{"compound": "manganese iron sulfide Mn3FeS4", "space_group": "P-43m", "method": "r²SCAN", "remark": "has imaginary modes", "largest imaginary phonon frequency [cm-1]": -106, "highest lattice vibrational frequency [cm-1]": 349, "maximum longitudinal phonon frequency at the Gamma point [cm-1]": 349}
{"compound": "LiBa2B5O10", "space_group": "P21/m", "system": "electrons", "method": "HSE06 + SOC", "S at carrier concentration 1e+18 cm⁻³ and T = 900 K [uV/K]": -626, "S at carrier concentration 1e+19 cm⁻³ and T = 900 K [uV/K]": -428, "S at carrier concentration 1e+20 cm⁻³ and T = 900 K [uV/K]": -240, "S at carrier concentration 1e+21 cm⁻³ and T = 900 K [uV/K]": -97}
{"compound": "HoPtBi", "space_group": "F-43m", "system": "electrons", "method": "r²SCAN + SOC", "remark": "The undoped crystal's own electrons and holes change the coefficient by 10 μV/K or more up to 10¹⁹ per cm³ at 300 K, up to 10²⁰ at 600 K and up to 10²⁰ at 900 K, and the second set's often at heavier doping and lower temperature too. Those values hang on the overlap, and on giving electrons and holes the same relaxation time. In the DFT code and without spin-orbit coupling, HSE06 gives these bands no gap", "max. power factor/τ (Seebeck magnitude ≥ 100 μV/K, T = 600 K) [×10¹⁰ W/(m K² s)]": 20, "max. power factor/τ (Seebeck magnitude ≥ 100 μV/K, T = 900 K) [×10¹⁰ W/(m K² s)]": 62}
{"compound": "indium tin telluride InSnTe", "space_group": "R-3m", "system": "holes", "method": "r²SCAN + SOC", "remark": "The undoped crystal's own electrons and holes change the coefficient by 10 μV/K or more up to 10¹⁸ per cm³ at 300 K, up to 10¹⁹ at 600 K and up to 10¹⁹ at 900 K, and the second set's often at heavier doping and lower temperature too. Those values, of which some even have their sign reversed, hang on the gap, and on giving electrons and holes the same relaxation time. r2SCAN usually makes a gap too narrow. HSE06 gives these bands a gap of 0.20 eV", "S at carrier concentration 1e+18 cm⁻³ and T = 300 K [uV/K]": 145, "S at carrier concentration 1e+19 cm⁻³ and T = 300 K [uV/K]": 160, "S at carrier concentration 1e+20 cm⁻³ and T = 300 K [uV/K]": 57}
{"compound": "scandium indium telluride ScInTe3", "space_group": "Cmc2_1", "system": "electrons", "method": "r²SCAN + SOC", "remark": "The undoped crystal's own electrons and holes change the coefficient by 10 μV/K or more up to 10¹⁸ per cm³ at 600 K and up to 10¹⁹ at 900 K, and the second set's often at heavier doping and lower temperature too. Those values hang on the gap, and on giving electrons and holes the same relaxation time. r2SCAN usually makes a gap too narrow. HSE06 gives these bands a gap of 0.86 eV", "S at carrier concentration 1e+18 cm⁻³ and T = 600 K [uV/K]": -404, "S at carrier concentration 1e+19 cm⁻³ and T = 600 K [uV/K]": -421, "S at carrier concentration 1e+20 cm⁻³ and T = 600 K [uV/K]": -228, "S at carrier concentration 1e+21 cm⁻³ and T = 600 K [uV/K]": -67}
{"compound": "barium neodymium molybdenum oxide Ba2NdMoO6", "space_group": "P-1", "method": "r²SCAN+U", "remark": "without LO-TO splitting", "maximum zone-center phonon frequency (no LO-TO splitting) [cm-1]": 779}
{"compound": "chromium vanadium molybdenum oxide CrV2MoO6", "space_group": "R3", "method": "r²SCAN+U and HSE06", "stiffness coefficient c11 [GPa]": 327, "stiffness coefficient c12 [GPa]": 152, "stiffness coefficient c13 [GPa]": 172, "stiffness coefficient c33 [GPa]": 325, "stiffness coefficient c44 [GPa]": 97.9, "stiffness coefficient c14 [GPa]": -16.5}
{"compound": "iron aluminum silicide Fe3Al2Si4", "space_group": "Cmcm", "method": "r²SCAN", "Tc (μ* = 0.10) [K]": 0.00, "Tc (μ* = 0.16) [K]": 0.00}
{"compound": "delta-strontium metasilicate", "system": "electrons", "method": "HSE06 + SOC", "S at carrier concentration 1e+18 cm⁻³ and T = 600 K [uV/K]": -488, "S at carrier concentration 1e+19 cm⁻³ and T = 600 K [uV/K]": -293, "S at carrier concentration 1e+20 cm⁻³ and T = 600 K [uV/K]": -120}
{"compound": "indium gallium zinc oxide", "space_group": "R3m", "method": "r²SCAN", "high-frequency relative permittivity": 4.08, "ionic dielectric constant": 6.51, "refractive index": 2.02, "birefringence magnitude": 0.011, "electronic zero-frequency reflectivity R(0)": 0.114, "electronic polarizability volume [Å³ per formula unit]": 9.86, "experimental value": "ZnInGaO4 (phase not stated): electronic permittivity = 3.6"}
{"compound": "marcasite-type osmium ditelluride", "method": "r²SCAN", "average on-site IFC (Os) [N/m]": 274, "average on-site IFC (Te) [N/m]": 210}
{"compound": "lanthanum diselenide", "space_group": "P4/nmm", "method": "r²SCAN + SOC", "remark": "The undoped crystal's own electrons and holes change the coefficient by 10 μV/K or more up to 10²⁰ per cm³ at 300 K, up to 10²¹ at 600 K and up to 10²¹ at 900 K, and the second set's often at heavier doping and lower temperature too. Those values hang on the overlap, and on giving electrons and holes the same relaxation time. r2SCAN can close a real gap", "thermoelectric power of the undoped crystal at 300 K with density-of-states scattering [uV/K]": 2, "thermoelectric power of the undoped crystal at 600 K with density-of-states scattering [uV/K]": 4, "thermoelectric power of the undoped crystal at 900 K with density-of-states scattering [uV/K]": 7}